Calculated properties

At the r2SCAN level, a (101̄1)-oriented surface of InPF₆ (R3̄m, No. 166) (remark: perhaps lowered by a distortion) shows a surface energy σ of 0.11 J/m2.

According to r2SCAN, a (001)-oriented surface of Ti₂SrBaO₆ (P4/mmm, No. 123) has a surface energy σ of 1.11 J/m2.

At the r2SCAN+rVV10 level, a (001)-oriented surface of BiYCaSe₄ (P2/m, No. 10) shows a surface energy σ of 0.61 J/m2.

According to r2SCAN, a (116)-oriented surface of SnZnSb₂ (I4̄2d, No. 122) has a surface energy σ of 0.56 J/m2.

At the r2SCAN level, a (010)-oriented surface of Ga₅Ti₂ (Cmcm, No. 63) shows a surface energy σ of 1.33 J/m2.

At the r2SCAN+rVV10 level, the (0001) surface of Pr5AgSn3 (P63/mcm) shows a surface energy σ of 1.03 J/m2.

According to r2SCAN+rVV10, a (301̄)-oriented surface of Zn₂Si₂AsP₃ (C2, No. 5) has a surface energy σ of 1.10 J/m2.

According to r2SCAN, the (132) surface of Mg2ZnS3 (Fdd2) has a surface energy σ of 0.63 J/m2.